{"compound": "Co2Ni2GeSi", "space_group": "P4mm", "system": "on the lattice of Pd2Ni2GeSi", "method": "r2SCAN meta-GGA", "remark": "doubtful: the cells may be in different spin or electronic states, so their differences needn't come from the stated change", "lowest optical-branch frequency at the BZ center (negative for an imaginary mode) [cm-1]": 96.12}